First-principles data

| Formula | Symmetry | Functional | Cell parameter a [Å] | Unit-cell parameter b [Å] | Cell length c [Å] | Density [g/cc] | Average nearest-neighbour interatomic distance [Å] | Cell angle beta (conventional cell) [degrees] |
|---|---|---|---|---|---|---|---|---|
| Ge3C | P2/m | r2SCAN | 6.009 | 3.615 | 6.460 | 5.442 | 2.019 | 90.59 |